- the aqueous cleavage of the Si-O bond of Si(OSiH3)2F-OSiH3 (a cluster model of SiO2) by water (helped by acetic acid), 3 further explicit waters, etchant at 1 mol/L, an alternative to the lowest path found, associative path: ωB97M-V/SMD//B3LYP-D4 (remark: this method missed its lab check) Gibbs energy barrier at 25 °C (largest rise from the reactants or any minimum reached first) 66.4 kJ/mol
- the aqueous cleavage of the Si-N bond of Si(NH2)2(OH)-NHSiH3 (a cluster model of silicon nitride) by F⁻, 4 further explicit waters, etchant at 1 mol/L, associative path: ωB97M-V/SMD//B3LYP-D4 (remark: this method missed its lab check; ωB97M-V's Si-N barriers are far below those from measured etch rates) Gibbs energy barrier at 25 °C (largest rise from the reactants or any minimum reached first) 64.7 kJ/mol, log10 of the Eyring rate per bond in s⁻¹ (25 °C, 1 mol/L of etchant) 1.5, log10 of the second-order Eyring rate constant per bond in L mol⁻¹ s⁻¹ (25 °C, dilute limit) 1.5
- the aqueous cleavage of the Ge-O bond of GeF3-OGe(OH)3 (a cluster model of GeO2) by HF2⁻, 3 further explicit waters, etchant at 1 mol/L, an alternative to the lowest path found, associative path: LC-ωPBE-D3(BJ)/SMD//B3LYP-D4 (remark: this method missed its lab check; rough, as a constrained structure stands in for a saddle) Gibbs energy barrier at 25 °C (largest rise from the reactants or any minimum reached first) 56.9 kJ/mol
- Si-Si bond breaking in SiF2-Si by H2O with NH3 assistance, edge site, ten-atom Si cage with H termination, (100)-face cluster model, aqueous, 3 additional explicit water molecules, 1 M etchant, associative mechanism: ωB97M-V/SMD//B3LYP-D4 (remark: this method missed its lab check) Gibbs energy barrier at 25 °C (largest rise from the reactants or any minimum reached first) 29.2 kJ/mol, log10 of the Eyring rate per bond in s⁻¹ (25 °C, 1 mol/L of etchant) 7.7, log10 of the second-order Eyring rate constant per bond in L mol⁻¹ s⁻¹ (25 °C, dilute limit) 7.7
- Ge-Ge bond breaking by HF in aqueous germanium etching (cluster model Ge(GeH3)(OH)2-GeH3), direct path (no adduct), 1 extra explicit water, 1 M etchant: LC-ωPBE-D3(BJ)/SMD//B3LYP-D4 (remark: this method missed its lab check; ωB97M-V's barriers for Ge and SiGe are far above those from measured etch rates) Gibbs energy barrier at 25 °C (largest rise from the reactants or any minimum reached first) 197.9 kJ/mol, log10 of the Eyring rate per bond in s⁻¹ (25 °C, 1 mol/L of etchant) -21.9
- aqueous oxidation of the Si-Si bond of SiF-Si at a corner of a ten-atom cage cut from silicon and capped with H, as on a (111) face (a cluster model of silicon) by H2SO5, one-step oxidation by 1 molar preassociated etchant with 3 added explicit waters: LC-ωPBE-D3(BJ)/SMD//B3LYP-D4 (remark: this method missed its lab check) Gibbs energy barrier at 25 °C (largest rise from the reactants or any minimum reached first) 128.1 kJ/mol, log10 of the Eyring rate per bond in s⁻¹ (25 °C, 1 mol/L of preassociated etchant) -9.6
- the aqueous oxidation of the Ge-Si bond of GeH2(SiH3)-SiH3 (a cluster model of SiGe) by Br2, 3 further explicit waters, etchant at 1 mol/L, one-step oxidation: PBE0-D3(BJ)/SMD//B3LYP-D4 (remark: this method missed its lab check; ωB97M-V's barriers for Ge and SiGe are far above those from measured etch rates) Gibbs energy barrier at 25 °C (largest rise from the reactants or any minimum reached first) 81.1 kJ/mol, log10 of the Eyring rate per bond in s⁻¹ (25 °C, 1 mol/L of etchant) -1.4
- oxidation by aqueous ClO⁻ of the Si–H bond in silicon modeled as a Si(SiH3)F2–H cluster, 3 extra explicit H2O, [etchant] = 1 M, multistep oxidation pathway: ωB97M-V/C-PCM//B3LYP-D4 (remark: this method missed its lab check; only the oxidant's O transfer was searched, and its Cl transfer may be much faster) Gibbs energy barrier at 25 °C (largest rise from the reactants or any minimum reached first) 56.1 kJ/mol, log10 of the Eyring rate per bond in s⁻¹ (25 °C, 1 mol/L of etchant) 3.0
- aqueous Ge(OH)3-F + HF2⁻ reaction (Ge-F bond broken), 3 additional explicit water molecules, 1 M etchant, associative mechanism: PBE0-D3(BJ)/SMD//B3LYP-D4 (remark: this method missed its lab check) Gibbs energy barrier at 25 °C (largest rise from the reactants or any minimum reached first) 24.0 kJ/mol, log10 of the Eyring rate per bond in s⁻¹ (25 °C, 1 mol/L of etchant) 8.6
- aqueous hydrolysis of the Si-O bond joining Si(OH)3 and OSi(CH3)3 in a silylated-oxide or low-k-film cluster model, with water as the only reagent, associative mechanism in pure water, 3 extra explicit H2O, alternative to the lowest-energy path found: ωB97M-V/SMD//B3LYP-D4 (remark: this method missed its lab check) Gibbs energy barrier at 25 °C (largest rise from the reactants or any minimum reached first) 104.9 kJ/mol
- the aqueous cleavage of the Si-Cl bond of Si(SiH3)3-Cl (a cluster model of silicon after a halogen's etch) by HF2⁻, 3 further explicit waters, etchant at 1 mol/L, associative path: r2SCAN-D4/SMD//B3LYP-D4 (remark: this method missed its lab check) Gibbs energy barrier at 25 °C (largest rise from the reactants or any minimum reached first) 26.1 kJ/mol, log10 of the Eyring rate per bond in s⁻¹ (25 °C, 1 mol/L of etchant) 8.2
- Si nitride Si-N scission by H3PO4 (Si(OH)3-NHSiH3 cluster, aqueous phase), 4 additional explicit water molecules, 1 M etchant, associative mechanism: PBE0-D3(BJ)/SMD//B3LYP-D4 (remark: this method missed its lab check; ωB97M-V's Si-N barriers are far below those from measured etch rates) Gibbs energy barrier at 25 °C (largest rise from the reactants or any minimum reached first) 39.7 kJ/mol, log10 of the Eyring rate per bond in s⁻¹ (25 °C, 1 mol/L of etchant) 5.8
- aqueous oxidation of an edge SiHF-Si linkage in an H-terminated 10-atom Si cluster that represents the (100) surface, by peracetic acid in the presence of HF, microsolvated by 3 additional waters, 1 M etchant with its components preassociated, oxidation via a stepwise route: LC-ωPBE-D3(BJ)/SMD//B3LYP-D4 (remark: this method missed its lab check) Gibbs energy barrier at 25 °C (largest rise from the reactants or any minimum reached first) 89.4 kJ/mol, log10 of the Eyring rate per bond in s⁻¹ (25 °C, 1 mol/L of preassociated etchant) -2.9
- Si–O bond cleavage in Si(OSiH3)(OH)F-OSiH3 (SiO2 cluster model) by OH⁻ and N(CH3)4⁺ in aqueous solution, with 3 extra water molecules treated explicitly, 1 mol L⁻¹ preassembled etchant, via an associative pathway: ωB97M-V/SMD//B3LYP-D4 (remark: this method missed its lab check) Gibbs energy barrier at 25 °C (largest rise from the reactants or any minimum reached first) 58.9 kJ/mol, log10 of the Eyring rate per bond in s⁻¹ (25 °C, 1 mol/L of preassociated etchant) 2.5
- the aqueous cleavage of the Si-Ge bond of Si(OH)3-GeH3 (a cluster model of SiGe) by OH⁻ with N(CH3)4⁺, 3 further explicit waters, etchant at 1 mol/L, its parts already together, associative path: PBE0-D3(BJ)/SMD//B3LYP-D4 (remark: this method missed its lab check; ωB97M-V's barriers for Ge and SiGe are far above those from measured etch rates) Gibbs energy barrier at 25 °C (largest rise from the reactants or any minimum reached first) 62.4 kJ/mol, log10 of the Eyring rate per bond in s⁻¹ (25 °C, 1 mol/L of preassociated etchant) 1.9
- OH⁻ etching of the B–N bond of B(NH2)2–NHB(NH2)2 in water, a cluster representation of boron nitride, 3 additional explicit water molecules, 1 M etchant, associative mechanism: ωB97M-V/C-PCM//B3LYP-D4 (remark: this method missed its lab check) Gibbs energy barrier at 25 °C (largest rise from the reactants or any minimum reached first) 111.4 kJ/mol, log10 of the Eyring rate per bond in s⁻¹ (25 °C, 1 mol/L of etchant) -6.7